Computed values

* Al2O3 on GaAs(001) (As-term.), As atom (bonded to 1 Al at 2.38 Å, 1 As at 2.48 Å and 2 Ga at 2.48 to 2.53 Å; 2.5 Å from the defect's centre; 1.4 Å into the GaAs from the interface) at an As dangling bond (backed by two Ga and one As) (charge -1; 1.2 Å into the GaAs from the interface) in a stack: HSE (remark: one small model of the interface) intrinsic-atomic-orbital (IAO) charge of As (ground state) -0.14 e